Crystal	Space group	Case	Method	Remark	Result
Ge7Ni12Pt2	P-6, no. 174	point defect Si_Ge (site 1 of 3), 1 of 14 replaced	r²SCAN	-	density of states within about 0.4 eV of the Fermi level 0.432 states/eV per atom
Rh5Sn	Cmmm, no. 65	neutral point defect V_Rh (site 1 of 3), supercell of 36 atoms, under rhodium-rich conditions	r²SCAN	-	defect formation energy 1.05 eV
Br6Cs2Ge	Fm-3m, no. 225	-	BLYP+D3(BJ)	doubtful	hole mass (harmonic mean over directions) 1.545 m_e
Cs2O7U2	C2/m, no. 12	point defect Ba_Cs, Ba doping level: 25%	r2SCANh	-	calculated widest gap near the Fermi level 1.941 eV; calculated gap between filled and empty levels 0.531 eV; net spin moment of the cell 1 μB; largest spin moment on one atom 0.702 μB
ordered Cd0.5Hg0.5As2	F222, no. 22	-	vdW-DF3-opt2	-	density of states within about 0.4 eV of the Fermi level 0.142 states/eV per atom
Pd2ScSn	P63/mmc, no. 194	(10-10) surface plane, 11.6 Å thick film	PBEsol	-	work function 3.90 eV
CrPd6Pt	P4/mmm, no. 123	point defect Au_Pt, 1 of 4 replaced	PBEsol	-	density of states within about 0.4 eV of the Fermi level 1.331 states/eV per atom; spin polarisation near the Fermi level 31.10 %; largest spin moment on one atom 2.682 μB
HfN4NbZr2	P2/m, no. 10	point defect Cl_N (next to 2 Hf, 1 Nb and 3 Zr), 1 of 16 replaced	r²SCAN	doubtful: two programs disagree under PBEsol	substitution energy 4.28 eV
CuGaZr	Imm2, no. 44	neutral point defect V_Zr (site 2 of 2), 24-atom cell, μi = μi(pure element)	r2SCAN+SOC	doubtful: it includes the strain energy of another functional's geometry	defect formation energy 3.36 eV
LiPdScSn	F-43m, no. 216	(110) surface plane, 11.4 Å thick film	r²SCAN	-	mean distance to the nearest neighbour 2.704 Å; distance between the film's outermost nuclei 12.02 Å; shortest distance between two atoms 2.620 Å
InN3ScY	C2, no. 5	point defect Ti_In (site 1 of 2), 1 of 6 replaced	LDA	doubtful: it includes the strain energy of another functional's geometry	substitution energy -3.55 eV
VRuGa	I4mm	(110) surface, 10.6 Å film	vdW-DF2	-	density of states within about 0.2 eV of the Fermi level 0.759 states/eV per atom